Computed values

Ba<sub>2</sub>MgO<sub>3</sub> [No. 15] | DFT-r2SCAN | C<sub>11</sub> 110 GPa | C<sub>12</sub> 43.7 GPa | C<sub>13</sub> 51.9 GPa | C<sub>22</sub> 144 GPa | C<sub>23</sub> 58.6 GPa | C<sub>33</sub> 154 GPa
Pt<sub>2</sub>O<sub>3</sub>F<sub>2</sub> [No. 2] | DFT-r2SCAN | C<sub>44</sub> 32.7 GPa | C<sub>55</sub> 50.0 GPa | C<sub>66</sub> 97.2 GPa | C<sub>14</sub> 13.4 GPa | C<sub>15</sub> -3.9 GPa | C<sub>16</sub> -14.1 GPa